Simulation summary

crystal	system	theory	remark	per-cell infrared absorption intensity for light polarized normal to the surface [km/mol]
uncovered (0001) face of ruthenium	band of the C-C stretch of CH bonded to two C and Ru (mixed with the skeletal bend at Ru bonded to two C and 9 Ru; bend of CH bonded to two C and Ru; the 3rd highest in wavenumber of 4 such; one mode per cell) at the reacting site after the step C5H5* → C5H4* + H* (earlier: Cp is adsorbed alone), 1.0 nm² surface cell	DFT-PBEsol	not checked against measurements; the product may have lower forms	0.8
(2×1)-reconstructed Si(100) surface with each dimer atom capped by a single H	band of the N-C stretch of CH2 bonded to C and N (mixed with the N-C stretch of CH3 bonded to N; one mode per cell) at the reacting site after the step Si-H* + Hf(NEtMe)4 → Si-NEtMe* + HfH(NEtMe)3, 1.2 nm² surface cell	DFT-PBEsol	not checked against measurements; the product may have lower forms	2.2
(101) surface of α-cristobalite SiO2 with 4.9 Q³ silanols/nm²	band of the bend of OH bonded to Si (the highest in wavenumber of 3 such; one mode per cell) at the reacting site after the step Hf-O-H* + ZnEt2 → Hf-O-ZnEt* + C2H6 (earlier: HfCl4 binds at O-H and loses Cl as HCl, then H2O replaces the grafted group's Cl with OH, releasing HCl (three times)), 1.6 nm² surface cell	DFT-PBEsol	not checked against measurements; another conformer than in r2SCAN+rVV10; the product may have lower forms	73
hydroxylated monoclinic ZrO2(-111), with 4.5 bridging OH per nm²	band of the Hf-Cl stretch of Cl bonded to Hf (mixed with the antisymmetric Zr-O stretch of O bonded to Hf and two Zr; one mode per cell) at the reacting site after the step O-H* + HfCl4 → O-HfCl3* + HCl, 1.3 nm² cell	rev-vdW-DF2	not checked against measurements; the product may have lower forms; less sure, as it couples to atoms that were held	9.9